Simulation summary

crystal; symmetry; system; method; result
orthorhombic CsH2Rb; #65; (110) biaxial strain, ε∥ = +1.2%; DFT-LDA; "calculated largest spacing between adjacent energy levels near the Fermi level 2.179 eV; calculated ε(lowest unoccupied) − ε(highest occupied) 2.179 eV"
tetragonal germanium nitride (Ge3N4); #141; Zn substitutional on Ge (4-fold site), site fraction 1/12; HSE06 hybrid DFT; "calculated largest spacing between adjacent energy levels near the Fermi level 2.393 eV; calculated ε(lowest unoccupied) − ε(highest occupied) 0.000 eV; net spin magnetisation per cell 1.999 μ_B; largest single-site spin moment (m_max) 0.266 μ_B"
RbK2LaBr6; R3; Y substituting for La, 1 in 4; r2SCAN meta-GGA; "calculated largest spacing between adjacent energy levels near the Fermi level 4.512 eV; calculated ε(lowest unoccupied) − ε(highest occupied) 4.512 eV"
ScCu2InO4; C2/m; -; HISS; "calculated largest spacing between adjacent energy levels near the Fermi level 3.366 eV; calculated ε(lowest unoccupied) − ε(highest occupied) 3.366 eV"
MgZrIrAl; F-43m; Ga substituting for Al, 12.5% Ga; DD-r²SCANH; "calculated largest spacing between adjacent energy levels near the Fermi level 1.364 eV; calculated ε(lowest unoccupied) − ε(highest occupied) 1.364 eV"
Rb2NaInI4; P2/m; -; DD-r²SCANH; "calculated largest spacing between adjacent energy levels near the Fermi level 4.584 eV; calculated ε(lowest unoccupied) − ε(highest occupied) 4.584 eV"
Bi2Al4O9; Pbam; Sb substituting for Bi, 1 in 4; DD-PBE0; "calculated largest spacing between adjacent energy levels near the Fermi level 4.781 eV; calculated ε(lowest unoccupied) − ε(highest occupied) 4.781 eV"
CrGaB2O6; R-3; -; HSE06 hybrid DFT; "calculated largest spacing between adjacent energy levels near the Fermi level 5.050 eV; calculated ε(lowest unoccupied) − ε(highest occupied) 5.050 eV; largest single-site spin moment (m_max) 2.891 μ_B"